Computed values

1. InTe8Zr4 [P-3m1]: r²SCAN modulus of elasticity in shear 13 GPa, E 31 GPa